Simulation summary

compound, case, method, remark, result
clean anatase TiO2(101) surface, "Cl atom (bonded to 3 F, and to O of the surface) of intact adsorbed ClF3, θ = 0.86 nm⁻²", HSE06 ΔSCF on r2SCAN+rVV10 geometries, "its lab check passed, but had no case like this; at best metastable, as a reacted form is lower; less sure, as electrons probably drifted into a level that the hole pulls down; functionals disagree widely", binding energy E_b of the chlorine 2p3/2 level with respect to the vacuum level of the surface without adsorbates (calibrated to one measured line) 210.25 eV
p(2×2) asymmetric-dimer phase of clean Si0.5Ge0.5(100), "Cl atom (in CH3AlCl; bonded to Al, and to Si of the surface) of reacted AlMe2Cl (split into CH3AlCl (on Ge and Si) and CH3 (on Si)), θ = 0.82 nm⁻²", PBEsol ΔSCF on r2SCAN+rVV10 geometries, "its lab check passed, but had no case like this; one random arrangement of the alloy; other products may be lower", binding energy E_b of the chlorine 2p3/2 level with respect to the vacuum level of the surface without adsorbates (calibrated to one measured line) 204.81 eV
"CoSi2(111) without adsorbates, its outer trilayer consisting of one Co plane between two Si planes", "Cl atom (in Cl2Ga; bonded to Ga, and to Si of the surface) of reacted GaCl3 (split into Cl2Ga (on Co and Si) and Cl (on Co and Si)), θ = 0.91 nm⁻²", r2SCAN ΔSCF on r2SCAN+rVV10 geometries, "its lab check passed, but had no case like this; other products may be lower", "binding energy of the Cl 2p3/2 photoemission line (zero at the Fermi level, calibrated using one measured line) 198.69 eV"
am-HfO2 with a surface OH concentration of 6.7 per nm², "Cl atom (bonded to Hf of the surface) of reacted GeCl4 (split into Cl3Ge (on O) and Cl (on Hf)), θ = 0.84 nm⁻²", HSE06 ΔSCF on r2SCAN+rVV10 geometries, "its lab check passed, but had no case like this; one small patch, and a learned potential made the glass; other products may be lower", binding energy E_b of the chlorine 2p3/2 level with respect to the vacuum level of the surface without adsorbates (calibrated to one measured line) 202.80 eV
"AlN(10-10), with one OH on each top Al and one H on each top N", "Cl atom (in Cl5Si2; bonded to Si; one of 5 alike) of the adsorbed product of the step O-H* + Si2Cl6 → O-Si(SiCl3)Cl2* + HCl (SiCl3 = trichlorosilyl), coverage 1.08 per nm²", r2SCAN ΔSCF on r2SCAN+rVV10 geometries, "its lab check passed, but had no case like this; the surface is metastable, as it has a lower form; the product may have lower forms", binding energy E_b of the chlorine 2p3/2 level with respect to the vacuum level of the surface without adsorbates (calibrated to one measured line) 204.83 eV
pristine C54 TiSi2(001), "Cl atom (in Cl3Mo; bonded to Mo, and to Ti of the surface; one of 2 alike) of reacted MoCl5 (split into Cl3Mo (on Si and Ti) and 2 × Cl (on Ti)), θ = 0.64 nm⁻²", RPBE ΔSCF on r2SCAN+rVV10 geometries, "its lab check passed, but had no case like this; the thin slab distorts; the surface is metastable, as it has a lower form; may be in another magnetic state; other products may be lower", "binding energy of the Cl 2p3/2 photoemission line (zero at the Fermi level, calibrated using one measured line) 198.73 eV"
uncovered (111) face of palladium, "Cl atom (bonded to 3 Pd of the surface) of reacted ClF3 (split into Cl (on Pd) and 3 × F (on Pd)), θ = 0.95 nm⁻²", r2SCAN ΔSCF on r2SCAN+rVV10 geometries, "its lab check passed, but had no case like this; other products may be lower", "binding energy of the Cl 2p3/2 photoemission line (zero at the Fermi level, calibrated using one measured line) 197.99 eV"
bare zinc-blende ZnS(110), "Cl atom (in Cl3Si; bonded to Si; one of 2 alike) of reacted SiCl4 (split into Cl3Si (on S and Zn) and Cl (on Zn)), coverage 0.82 per nm²", r2SCAN ΔSCF on r2SCAN+rVV10 geometries, "its lab check passed, but had no case like this; other products may be lower", binding energy E_b of the chlorine 2p3/2 level with respect to the vacuum level of the surface without adsorbates (calibrated to one measured line) 205.09 eV
pristine (1-102) facet of α-phase Al2O3, "Cl atom (bonded to Al of the surface) of reacted SiMe3Cl (split into C3H9Si (on O) and Cl (on Al)), θ = 0.82 nm⁻²", r2SCAN ΔSCF on r2SCAN+rVV10 geometries, "its lab check passed, but had no case like this; other products may be lower", binding energy E_b of the chlorine 2p3/2 level with respect to the vacuum level of the surface without adsorbates (calibrated to one measured line) 203.02 eV
uncovered (0001) face of cobalt, "Cl atom (in Cl3Ti; bonded to Ti, and to Co of the surface; one of 3 alike) of the adsorbed product of the step TiCl4 → TiCl3* + Cl*, θ = 1.19 nm⁻²", r2SCAN ΔSCF on r2SCAN+rVV10 geometries, "its lab check passed, but had no case like this; the product may have lower forms", "binding energy of the Cl 2p3/2 photoemission line (zero at the Fermi level, calibrated using one measured line) 198.72 eV"
uncovered (111) face of copper, "Cl atom (bonded to 3 Cu of the surface) of the adsorbed product of the step WCl5 → WCl4* + Cl*, θ = 1.14 nm⁻²", r2SCAN ΔSCF on r2SCAN+rVV10 geometries, "its lab check passed, but had no case like this; may be in another magnetic state; the product may have lower forms", "binding energy of the Cl 2p3/2 photoemission line (zero at the Fermi level, calibrated using one measured line) 197.94 eV"
"bare diamond(100), with symmetric dimers (2×1)", "Cl atom (in BCl2; bonded to B; one of 2 alike) of reacted BCl3 (split into BCl2 (on C) and Cl (on C)), coverage 0.99 per nm²", HSE06 ΔSCF on r2SCAN+rVV10 geometries, "its lab check passed, but had no case like this; other products may be lower", binding energy E_b of the chlorine 2p3/2 level with respect to the vacuum level of the surface without adsorbates (calibrated to one measured line) 205.54 eV
uncovered (0001) face of ruthenium, "Cl atom (in Cl4W; bonded to W) of reacted WCl6 (split into Cl4W (on Ru) and 2 × Cl (on Ru)), θ = 0.99 nm⁻²", PBEsol ΔSCF on r2SCAN+rVV10 geometries, "its lab check passed, but had no case like this; other products may be lower", "binding energy of the Cl 2p3/2 photoemission line (zero at the Fermi level, calibrated using one measured line) 198.19 eV"
am-Ta2O5 with a surface OH concentration of 4.7 per nm², "Cl atom (in Cl4Ta; bonded to Ta; accepting an H bond from O; one of 4 alike) of the adsorbed product of the step O-H* + TaCl5 → O-TaCl4* + HCl, θ = 0.79 nm⁻²", PBEsol ΔSCF on r2SCAN+rVV10 geometries, "its lab check passed, but had no case like this; one small patch, and a learned potential made the glass; the surface is metastable, as it has a lower form; the product may have lower forms", binding energy E_b of the chlorine 2p3/2 level with respect to the vacuum level of the surface without adsorbates (calibrated to one measured line) 203.66 eV
"Ge(100)-(2×1), with one OH and one H on each dimer, and every OH on the same side of the row", "Cl atom (bonded to Ge of the surface; accepting an H bond from O) of reacted Cl2 (split into Cl (on Ge) and Cl (with no bond to the surface)), coverage 0.78 per nm²", r2SCAN ΔSCF on r2SCAN+rVV10 geometries, other products may be lower, binding energy E_b of the chlorine 2p3/2 level with respect to the vacuum level of the surface without adsorbates (calibrated to one measured line) 203.39 eV
hydroxylated (111) surface of bixbyite-type In2O3 with a bridging OH coverage of 3.4 nm⁻², "Cl atom (in Cl5Si2; bonded to Si; one of 4 alike) of the adsorbed product of the step O-H* + Si2Cl6 → O-Si(SiCl3)Cl2* + HCl (SiCl3 = trichlorosilyl), θ = 0.56 nm⁻²", r2SCAN ΔSCF on r2SCAN+rVV10 geometries, "its lab check passed, but had no case like this; the product may have lower forms", binding energy E_b of the chlorine 2p3/2 level with respect to the vacuum level of the surface without adsorbates (calibrated to one measured line) 204.08 eV
"hydroxylated monoclinic ZrO2(-111), with 4.5 bridging OH per nm²", "Cl atom (bonded to Al) of intact adsorbed AlCl3, coverage 0.75 per nm²", r2SCAN ΔSCF on r2SCAN+rVV10 geometries, "its lab check passed, but had no case like this; a bond of the surface opens", binding energy E_b of the chlorine 2p3/2 level with respect to the vacuum level of the surface without adsorbates (calibrated to one measured line) 202.66 eV
fluorinated bixbyite-type Y2O3(111) with 3.1 F atoms/nm² in bridge sites, "Cl atom (bonded to 2 Y of the surface) of reacted SiMe3Cl (split into C3H9Si (on O) and Cl (on Y)), θ = 0.52 nm⁻²", PBEsol ΔSCF on r2SCAN+rVV10 geometries, "its lab check passed, but had no case like this; other products may be lower", binding energy E_b of the chlorine 2p3/2 level with respect to the vacuum level of the surface without adsorbates (calibrated to one measured line) 203.00 eV
bare β-Si3N4(0001), "Cl atom (in Cl4Si2; bonded to Si, and to Si of the surface; Cl-Si 2.41 Å, Cl-surface Si 2.15 Å; one of 2 alike) of reacted Si2Cl6 (split into Cl4Si2 (on N and Si) and 2 × Cl (on Si)), coverage 0.67 per nm²", r2SCAN ΔSCF on r2SCAN+rVV10 geometries, "its lab check passed, but had no case like this; the surface is metastable, as it has a lower form; other products may be lower", binding energy E_b of the chlorine 2p3/2 level with respect to the vacuum level of the surface without adsorbates (calibrated to one measured line) 205.57 eV
uncovered (111) face of rhodium, "Cl atom (bonded to W) of intact adsorbed WCl5, θ = 1.01 nm⁻²", RPBE ΔSCF on r2SCAN+rVV10 geometries, "its lab check passed, but had no case like this; includes a rearrangement of the slab; may be in another magnetic state; at best metastable, as a reacted form is lower; a charge-transfer final state, so the main line may lie higher", "binding energy of the Cl 2p3/2 photoemission line (zero at the Fermi level, calibrated using one measured line) 197.70 eV"
"hydroxylated wurtzite ZnO(10-10) with 3.0 terminal OH, 3.0 bridging OH and 3.0 H2O per nm²", "Cl atom (in Cl3Ti; bonded to Ti; one of 3 alike) of the adsorbed product of the step O-H* + TiCl4 → O-TiCl3* + HCl, θ = 0.75 nm⁻²", PBEsol ΔSCF on r2SCAN+rVV10 geometries, "its lab check passed, but had no case like this; the product may have lower forms", binding energy E_b of the chlorine 2p3/2 level with respect to the vacuum level of the surface without adsorbates (calibrated to one measured line) 202.49 eV
bare Cu2O(111), "Cl atom (bonded to Si, and to Cu of the surface) of intact adsorbed SiMe3Cl, coverage 0.81 per nm²", HSE06 ΔSCF on r2SCAN+rVV10 geometries, "its lab check passed, but had no case like this; another termination may be more stable; the surface is metastable, as it has a lower form; includes a rearrangement of the slab; at best metastable, as a reacted form is lower", binding energy E_b of the chlorine 2p3/2 level with respect to the vacuum level of the surface without adsorbates (calibrated to one measured line) 205.63 eV
"θ-TaN(0001), with a full layer of NH in the places of the next N", "Cl atom (in Cl3Ta; bonded to Ta; accepting an H bond from N; Cl-Ta 2.51 Å) of the adsorbed product of the step N-TaCl4* + H → N-TaCl3* + HCl (earlier: TaCl5 binds at N-H and loses Cl as HCl), coverage 1.12 per nm²", r2SCAN ΔSCF on r2SCAN+rVV10 geometries, "its lab check passed, but had no case like this; an idealized termination; the program warned about the relaxation's electronic state; the slab is probably too thin, so it may be 0.4 eV off; the product may have lower forms", "binding energy of the Cl 2p3/2 photoemission line (zero at the Fermi level, calibrated using one measured line) 197.39 eV"
uncovered (111) face of iridium, "Cl atom (bonded to W) of intact adsorbed WCl5, θ = 0.98 nm⁻²", r2SCAN ΔSCF on r2SCAN+rVV10 geometries, "its lab check passed, but had no case like this; a charge-transfer final state, so the main line may lie higher", "binding energy of the Cl 2p3/2 photoemission line (zero at the Fermi level, calibrated using one measured line) 197.55 eV"